We ran r2SCAN+rVV10 on Pt2Al3Si (space group Pn-3m, No. 224) and found that its crystallographic density Dx is 8.34 g/cm^3, its E_compound − E_competing phases is 12 meV atom⁻¹, its E_coh is 5.58 eV/atom and its Fermi-level density of states is 0.31 per eV per atom.
We ran DFT-r2SCAN on LiBaScF6 (space group F-43m, No. 216) and found that its crystallographic density Dx is 3.83 g/cm^3, its E_compound − E_competing phases is 66 meV atom⁻¹ and its E_coh is 5.40 eV/atom.
When LaTiSn3 (space group P63/mmc) is calculated with DFT-r2SCAN, the crystallographic density Dx is 7.04 g/cm^3, the E_compound − E_competing phases is -9 meV atom⁻¹, the E_coh is 4.27 eV/atom and the Fermi-level density of states is 0.29 per eV per atom.
When cotunnite-type stannous chloride is calculated with optB86b-vdW, the crystallographic density Dx is 4.06 g/cm^3 and the E_compound − E_competing phases is -295 meV atom⁻¹. When it is measured, the density is 3.95 g/cm³ (given as specific gravity).
When NaSrAlH6 (space group P3m1, No. 156) is calculated with DFT-r2SCAN, the crystallographic density Dx is 2.48 g/cm^3 and the E_coh is 2.66 eV/atom.
We ran r2SCAN+rVV10 on Li2TiGeO5 (space group P1) and found that its crystallographic density Dx is 3.19 g/cm^3, its E_compound − E_competing phases is 165 meV atom⁻¹ and its E_coh is 5.36 eV/atom.
We ran DFT-r2SCAN on NaLuHg2O4 (space group Pmma) and found that its crystallographic density Dx is 8.41 g/cm^3 and its E_coh is 3.95 eV/atom.
We ran DFT-r2SCAN on CsDySiS4 (space group P2_12_12_1, No. 19) and found that its crystallographic density Dx is 3.95 g/cm^3 and its E_compound − E_competing phases is -43 meV atom⁻¹. As measured, CsDySiS4 (orthorhombic) has a density of 4.012 g/cm³ (X-ray density).
When Rh2Ir7C (space group P-6m2, No. 187) is calculated with DFT-r2SCAN, the crystallographic density Dx is 19.46 g/cm^3, the E_coh is 6.69 eV/atom and the Fermi-level density of states is 0.944 per eV per atom.
When Li2Mg2In (space group R-3m, No. 166) is calculated with DFT-r2SCAN, the crystallographic density Dx is 2.89 g/cm^3, the E_compound − E_competing phases is 18 meV atom⁻¹ and the Fermi-level density of states is 0.22 per eV per atom.
We ran r2SCAN+rVV10 on K2Au (space group I4/mmm) and found that its crystallographic density Dx is 3.67 g/cm^3, its E_compound − E_competing phases is 38 meV atom⁻¹, its E_coh is 2.04 eV/atom and its Fermi-level density of states is 0.58 per eV per atom.
When CsBi(SO4)2 (space group R-3, No. 148) is calculated with r2SCAN+rVV10, the crystallographic density Dx is 4.57 g/cm^3, the E_compound − E_competing phases is -18 meV atom⁻¹ and the E_coh is 4.40 eV/atom.